Computed values

glassy HfOF$_{2}$, reaction Hf* + F* + HNMe2(g) → Hf(NMe2)* + HF(g) at a top Hf atom (originally bonded to 6 F), 1.39 nm² cell
functional: rev-vdW-DF2//r2SCAN+rVV10
remark: not checked against measurements; one site of one small amorphous model
reaction energy of the ligand's uptake: 0.86 eV

a-Ga-Zn-O (cation ratio Ga:Zn = 2:1), Ga atom (bonded to 5 O at 1.87 to 1.95 Å), defect-free, quenched sample 5
functional: r²SCAN
remark: such values missed their lab check; a learned potential made the glass; the sign means little, as η is near 1
quadrupole coupling C_Q of ⁷¹Ga: -11.5 MHz
field-gradient asymmetry η: 0.93

tungsten monocarbide(01-12) slab (space group P-6m2, No. 187), WC-type structure, 16.1 Å slab, relaxed in the 1×1 cell, cut between atomic planes 0.41 Å apart, with C outermost on one side and W on the other, on the side cut with W outermost, for the C atom 0.69 Å below the outermost atom
functional: r²SCAN
remark: r2SCAN probably overstates the clean faces' magnetism
outward displacement from the bulk site: -0.02 Å
lateral displacement from the bulk site: 0.03 Å
Bader charge: -1.41 e
shortest C-W distance: 2.155 Å
atomic magnetic moment: 0.02 μB

a-In-Zn-O (cation ratio In:Zn = 5:1), Zn atom (bonded to 5 O at 1.94 to 2.25 Å), defect-free, quenched sample 5
functional: r²SCAN
remark: such values missed their lab check; a learned potential made the glass
quadrupole coupling C_Q of ⁶⁷Zn: -21.0 MHz
field-gradient asymmetry η: 0.29

zinc blende cadmium(II) telluride (space group F-43m, No. 216), hydrogen interstitial defect adjacent to a sodium-for-cadmium substitution, charge 0, atom: Cd with 4 Te at 2.79 to 2.91 Å and 1 Na at 3.28 Å, 3.3 Å from the defect
functional: PBEsol ΔSCF on r2SCAN geometries
remark: such values missed their lab check, which had only other elements
core-level Cd 3d binding-energy shift (relative to the perfect crystal): 0.00 eV

bixbyite In2O3 (space group Ia-3), Ge on In's site next to Mg on In's site, charge 0, on the In site with 6 O at 2.18 Å and the In site with 6 O at 2.13 to 2.23 Å, atom: O with 1 Ge at 1.91 Å, 2 In at 2.17 to 2.23 Å and 1 Mg at 2.38 Å, 1.9 Å from the defect
functional: r2SCAN ΔSCF
remark: such values missed their lab check
core-level O 1s binding-energy shift (relative to the perfect crystal): -0.02 eV
initial-state part of the O 1s shift (relative to the perfect crystal): -0.15 eV
final-state (screening) part of the O 1s shift (relative to the perfect crystal): 0.13 eV

clean (110)-oriented InP surface, surface In atom (bonded to 3 P, and to O of the adsorbate; 0.4 Å below the adsorbate-free surface's top heavy atom) beside intact adsorbed hexafluoroacetylacetone (enol), coverage 0.68 per nm²
functional: HSE06 ΔSCF on r2SCAN+rVV10 geometries
remark: its lab check passed, but had no case like this
core-level In 3d5/2 binding-energy shift (relative to the substrate's own line): -0.21 eV

amorphous Si2N2O with 1.7 NH2, 3.4 OH and 3.4 NH per nm², etch step (*N)(*O)2Si(NH2) + HF(g) + H2O(g) → (*N)(*O)SiF(NH2) + *OH + H2O(g) (HF breaking the Si-O back bond, with H2O as the proton's relay), at the Si that starts bonded to O at 1.63, O at 1.64, N at 1.71 and N at 1.72 Å, whose 1.63 Å bond breaks, 1.18 nm² cell
functional: r2SCAN+rVV10
remark: one patch of a glass that a learned potential made; one site of one small amorphous model; the surface is metastable, as it has a lower form
zero-point correction to the activation barrier (from the adsorbed state): -0.05 eV
zero-point correction to the transition-state energy (relative to the separated reactants): 0.17 eV
zero-point correction to the co-adsorption energy of both molecules before reaction: 0.22 eV

WO$_{3}$ model cluster WO$_{2}$(OH)-OWO$_{2}$OH at the first transition state of its tungsten–oxygen bond cleavage by HF in aqueous medium, 1 further explicit water, etchant at 1 mol/L, a path on which the metal first binds the new group; at this point: W-F forms and H transfer
functional: ωB97M-V/SMD//B3LYP-D4
W-O Wiberg bond order (bond to the leaving group): 0.74
intrinsic atomic orbital charge on the central W: 2.11 e
intrinsic atomic orbital charge on the leaving O: -0.81 e
W-F Wiberg bond order (forming bond): 0.17

a free-standing (101) film of 8 cation layers cut from polar orthorhombic (Pca21) Hf0.5Zr0.5O2, polar axis c, Hf and Zr in alternate planes, at +3% biaxial strain, with 1 × (OH⁻ added on the positive face and H⁺ added on the negative face) per 39 Å² cell
functional: r2SCAN+rVV10
remark: not checked against measurements; the bare film is only metastable; sensitive to the arrangement of H
change in ionisation energy from the bare film (from the bulk band edge, mean of both faces): 0.24 eV

wurtzite ZnO(0001) capacitor with short-circuited Cu(111) electrodes, 8 cation planes thick, fcc Cu strained to fit the film, abrupt single-domain model, planes counted from the interface that the polarization points away from
functional: r2SCAN+rVV10
remark: not checked against measurements
mean cation Bader charge in cation plane 1: 1.25 e
mean cation Bader charge in cation plane 2: 1.27 e
mean cation Bader charge in cation plane 3: 1.27 e
mean cation Bader charge in cation plane 4: 1.27 e
mean cation Bader charge in cation plane 5: 1.27 e
mean cation Bader charge in cation plane 6: 1.27 e

a-In-Ga-O (cation ratio In:Ga = 1:2), O atom (bonded to 2 In and 1 Ga at 1.82 to 2.24 Å), defect-free, quenched sample 3
functional: r²SCAN
remark: such values missed their lab check; a learned potential made the glass
quadrupole coupling C_Q of ¹⁷O: 5.43 MHz
field-gradient asymmetry η: 0.43

α-cristobalite SiO2(101) with 4.9 single silanols per nm², N atom (in C12H31GaN3; bonded to H, 2 C and Ga; donating an H bond to O) of reacted Ga(NEt2)3 (turned into C12H31GaN3 (with H from the slab, on O)), coverage 0.61 per nm²
functional: HSE06 ΔSCF on r2SCAN+rVV10 geometries
remark: its lab check passed, but had no case like this; other products may be lower
core-level N 1s binding energy (from the vacuum level of the adsorbate-free surface, calibrated to one measured line): 405.95 eV

a regular O atom near the interface of Al2O3 on cation-terminated In0.5Ga0.5As(001), 0.5 Å into the amorphous Al2O3 from interface 1, the upper cation-terminated (001) face of In0.5Ga0.5As against Al2O3, total charge +1, reaction: H in a bond of the channel → H on the interface's O
functional: r2SCAN + harmonic transition-state theory
remark: one path at one site in one model; the bonds that change differ from those named; only H's modes are counted; no tunnelling; not checked against measurements
kinetic isotope effect on the forward rate, hydrogen over deuterium (at 125 °C): 2.3
kinetic isotope effect on the forward rate, hydrogen over deuterium (at 400 °C): 1.8

polar orthorhombic (Pca21) HfO2 with Y on 6.25% of the cation sites and compensating vacancies on 1.56% of the O sites, clamped to the polar phase's (001) plane at 0% biaxial strain, in its own lowest orientation, one quasi-random Hf30Y2O63 cell
functional: r²SCAN
remark: not checked against measurements
computed band gap (counting any defect levels): 3.9 eV

(111) face of Cu$_{2}$O with no preadsorbed species, etch step CH2F2(g) → CH2F (on 1 Cu) + F (on 1 Cu), with the surface's Cu-Cu and Cu-Cu formed (CH2F2 breaking its C-F bond), 1.24 nm² cell
functional: RPBE//r2SCAN+rVV10
remark: not checked against measurements; a higher saddle may lie on the way; the saddle covers only a later part of the step; the surface is metastable, as it has a lower form
activation barrier (from the adsorbed state): 1.46 eV
transition-state energy (relative to the separated reactants): 1.60 eV
overall barrier (largest rise from any state to a later one): 1.60 eV

In-Ga-Zn oxide (amorphous, 2:3:1 metal atomic ratio), O atom (neighbours Zn at 2.00 Å (which has 5 O), Zn at 2.02 Å (5 O), In at 2.14 Å (6 O), In at 2.21 Å (6 O)), defect-free, quenched sample 5, 1 eV broadening, energy scale calibrated to ZnO's measured peak
functional: LAK with a full core hole on r2SCAN geometries
remark: not checked against measurements; a learned potential made the glass
peak cross-section of the O K-edge absorption (1st of 3 peaks): 0.70 Mb
peak cross-section of the O K-edge absorption (2nd of 3 peaks): 0.87 Mb
peak cross-section of the O K-edge absorption (3rd of 3 peaks): 0.58 Mb

initially bare Nb(110), after adsorbing 6.5 N per nm², reaction N(g) → N(surface), 0.92 nm² cell
functional: rev-vdW-DF2//r2SCAN+rVV10
remark: r2SCAN+rVV10 missed its lab check; a rebuilt layer, which a real surface needn't reach
mean reaction energy (from zero up to this coverage): -7.84 eV

alpha-aluminium oxide (space group R-3c, No. 167), nitrogen-for-oxygen substitution adjacent to a magnesium-for-aluminum substitution, charge +3, spin 1/2, about C1 symmetry, nucleus: O with 1 N at 1.35 Å and 3 Al at 1.97 to 2.15 Å, 1.35 Å from the atom with the most spin
functional: DD-PBE0 on HSE06 geometries
isotropic ¹⁷O hyperfine coupling a: -13.2 MHz
axial ¹⁷O hyperfine coupling b (A∥ = a + 2b): -19.5 MHz
quadrupole coupling eQVzz/h of ¹⁷O: -12.5 MHz
net spin on the atom (in its Voronoi cell): 0.093 electrons

magnesium monoxide (space group Fm-3m, No. 225), scandium-for-magnesium substitution adjacent to a fluorine-for-oxygen substitution, charge 0, spin 1, about Cs symmetry, nucleus: O with 6 Mg at 2.10 to 2.14 Å, 3.59 Å from the atom with the most spin, mean of 2 alike
functional: r2SCAN on HSE06 geometries
remark: the ground state is unsure; in a test radical the isotropic part was over 25% off the all-electron value
isotropic ¹⁷O hyperfine coupling a: -19.2 MHz
axial ¹⁷O hyperfine coupling b (A∥ = a + 2b): -1.09 MHz

p(2×2) asymmetric-dimer reconstruction of clean Ge(100), N atom (in C6H18N3Sn; bonded to 2 C and Sn, and to Ge of the surface; one of 2 alike) of reacted Sn(NMe2)4 (split into C6H18N3Sn (on Ge) and C2H6N (on Ge)), coverage 0.78 per nm²
functional: HSE06 ΔSCF on r2SCAN+rVV10 geometries
remark: not checked against measurements; other products may be lower
core-level N 1s binding-energy shift (relative to N bonded to 2 C and Sn in gaseous Sn(NMe2)4): 0.19 eV

TiN(111), with a full layer of NH in the places of the next N, band of the N-H stretch of hydrogen-bonded NH bonded to three Ti (2 modes per cell) at the reacting site after the step N-H* + MoO2Cl2 → N-MoO2Cl* + HCl, 0.9 nm² cell
functional: r2SCAN+rVV10
remark: such values missed their lab check in r2SCAN+rVV10; an idealized termination; the product may have lower forms
harmonic wavenumber (intensity-weighted mean): 3447 cm-1
harmonic wavenumber with D in place of H: 2521 cm-1

clean Si(001)-2×1, strained by −1.5% in its plane, reaction Sb (adatom) + Si (top layer) → Sb (top layer) + Si (adatom) (an adatom's exchange into the top layer), 2.29 nm² cell
functional: rev-vdW-DF2//r2SCAN+rVV10
remark: not checked against measurements
reaction energy: -0.28 eV

rutile GeO$_{2}$ (P42/mnm) doped with H on 1.04% of the O sites (7.5×10²⁰ cm⁻³), periodic array of neutral dopants, at the undoped r2SCAN lattice, site symmetry mm2
functional: r²SCAN
remark: not checked against measurements
mean nearest-neighbor distance of H: 1.972 Å
shortest nearest-neighbor distance of H: 1.854 Å
longest nearest-neighbor distance of H: 2.209 Å
displacement of H from the lattice site: 0.12 Å
mean nearest-neighbor distance of the replaced atom in the undoped host: 1.888 Å

a-Ga-Zn-O (cation ratio Ga:Zn = 5:1), Ga atom (bonded to 4 O at 1.83 to 1.89 Å), defect-free, quenched sample 4
functional: HSE06 on r2SCAN geometries
remark: such values missed their lab check; a learned potential made the glass
quadrupole coupling C_Q of ⁷¹Ga: 18.7 MHz

hydroxylated m-HfO$_{2}$(-111) with 2.3 terminal and 2.3 bridging OH groups per nm², band of the bend of OH bonded to two Hf (the higher in wavenumber of 2 such; one mode per cell) at the reacting site before the step O-MoF5* + H2O → O-MoF4(OH)* + HF (earlier: MoF6 binds at O-H and loses F as HF), 1.3 nm² cell
functional: r2SCAN+rVV10
remark: such values missed their lab check in r2SCAN+rVV10; other bonds also changed, which the equation doesn't show
harmonic wavenumber: 784 cm-1

In-Ga-Zn oxide (amorphous, 2:1:3 metal atomic ratio), O atom (bonded to 2 In and 1 Ga; 2.85 Å from the defect) at interstitial H (charge -1; as a hydroxyl; nearest metals Zn at 2.4 Å, Zn at 2.5 Å, Ga at 2.5 Å, In at 2.8 Å and Ga at 3.0 Å)
functional: r²SCAN
remark: such values missed their lab check; a learned potential made the glass; metals trap two of the electrons, and in HSE06 such forms are almost never as stable as charge +1; includes a lasting rearrangement of the glass
quadrupole coupling C_Q of ¹⁷O: 5.98 MHz
field-gradient asymmetry η: 0.24

gas-phase dissociative ionization e⁻ + PdMe2(PMe3) → PdMe(PMe3) + CH3⁺ + 2 e⁻
functional: PBE0-D3(BJ)//ωB97X-D3(BJ)
remark: not checked against measurements
thermochemical threshold energy at 0 K: 11.92 eV

cyclo[CCH(O)CH$_{2}$CH$_{2}$CCHCH$_{2}$CH$_{2}$]_ads → cyclo[CCCH$_{2}$CH$_{2}$CCH(O)CH$_{2}$CH$_{2}$]_ads + H_ads at the iridium (100) surface
functional: rev-vdW-DF2
remark: this method missed its lab check
activation barrier from the adsorbed reactant: 0.26 eV

interstitial O near the a-HfO$_{2}$/a-SiO$_{2}$ interface, 2.1 Å into the amorphous HfO2 from interface 2, bonded to 1 Hf + 1 Si at charge 0, bonded to 2 Hf + 1 Si at charge -2
functional: r²SCAN
remark: one site in one model; the defect moves or rebonds away from this site; its depth differs with its charge; the same calculation in HSE06 missed its lab check
transition level above valence band of amorphous HfO2 (0/-2): 1.05 eV

Si(111), with one CH3 on each top Si atom, etch step (*Si)3Si(CH3) + HF(g) → (*Si)2SiF(CH3) + *SiH (HF breaking the Si-Si back bond), 1.15 nm² cell
functional: RPBE//r2SCAN+rVV10
remark: not checked against measurements
reaction energy (from the separated reactants to the product, at the best site found): 0.72 eV

wurtzite aluminium nitride (space group P6$_{3}$mc, No. 186), nitrogen vacancy defect adjacent to a gallium-for-aluminum substitution, net spin 0 μB at charge +1 and 1 μB at charge 0
functional: HISS
remark: this method missed its lab check
transition level above valence band (+1/0): 4.66 eV
transition level below conduction band (+1/0): 1.96 eV